DFT results

[DFT-HSE06] double perovskite Sr2CaIrO6: ε∞ = 4.74, refractive index n = 2.18, Δn = 0.042, below-gap reflectance = 0.137, electronic polarizability = 18.2 Å³ per formula unit
[DFT-r2SCAN] AgGaCr4S8 (space group #216), temperature: 300 K: cubic force at classical thermal amplitudes (% of harmonic) = 17, four-phonon share of heat-carrying phonon scattering in per cent = 7, off-diagonal contribution to lattice thermal conductivity in percent = 2
[DFT-r2SCAN] β-MoB2, temperature: 600 K: median mean free path of heat carriers = 100 nm, κ-weighted median phonon speed = 5.0 km s⁻¹, median heat-carrier lifetime = 19 ps
[DFT-r2SCAN] Ba3Ta2O7 (space group #139): average phonon frequency = 282 cm-1, Debye characteristic temperature from the first moment of the phonon spectrum = 540 K, maximum phonon gap = 51 cm-1, zero-point energy correction = 52.4 meV per atom, specific heat cv at 298 K = 0.282 J g⁻¹ K⁻¹
[DFT-r2SCAN] WMn2B4 (space group #71): Δa/a0 in percent at a ΔV/V0 of 1% = 0.29, Δb/b (%) per 1% ΔV/V = 0.38, relative change in cell parameter c (%) for a relative volume change of 1% = 0.33
[DFT-r2SCAN] SrZn2Ti2O7 (space group Imm2): strongest infrared line wavenumber = 318 cm-1, intensity of the strongest IR band = 3760 km/mol, combined IR intensity of all vibrational modes = 13690 km/mol, largest ωLO among the polar modes = 816 cm-1
[DFT-r2SCAN] BaGdF5 (space group C2/c): phonon contribution to the Helmholtz free energy (T = 50 K) = 41 meV per atom, phonon contribution to the Helmholtz free energy (T = 100 K) = 38 meV per atom, phonon contribution to the Helmholtz free energy (T = 200 K) = 23 meV per atom, phonon contribution to the Helmholtz free energy (T = 298 K) = -2 meV per atom, phonon contribution to the Helmholtz free energy (T = 600 K) = -119 meV per atom, phonon contribution to the Helmholtz free energy (T = 1000 K) = -333 meV per atom
[DFT-HSE06] SrGd2O4 (space group #62), Gd 3d5/2 core level (remark: may be wrong, to judge by measurements): EB measured from E_VBM = 1176.71 eV